Simulation summary

rock-salt caesium bromide / PET-MAD-S 1.6 (machine-learned potential) / cell volume per atom 49 Å³/atom